DFT results

DFT (r2SCAN) gives a pair of substitutional magnesium (replacing copper) and interstitial nitrogen atoms in Cu (Fm-3m, cubic) (supercell with 108 lattice sites) (remark: not checked against measurements; only an order of magnitude, with no vibrational entropy) a log10 of the equilibrium pairing constant (the pairs' concentration over the product of the lone atoms', all per host atom, in dilute solution at 100 °C) of 6.1 and a log10 of the equilibrium pairing constant (the pairs' concentration over the product of the lone atoms', all per host atom, in dilute solution at 400 °C) of 3.7.
PBEsol on rescaled r2SCAN geometries predicts that the Mg-O pair (Mg on Al's site and interstitial O) in Al (Fm-3m) (108-site supercell) (remark: not checked against measurements; takes r2SCAN's k-mesh correction, which is too large for this functional; only an order of magnitude, with no vibrational entropy) has a log10 of the equilibrium pairing constant (the pairs' concentration over the product of the lone atoms', all per host atom, in dilute solution at 100 °C) of 3.2 and a log10 of the equilibrium pairing constant (the pairs' concentration over the product of the lone atoms', all per host atom, in dilute solution at 400 °C) of 2.1.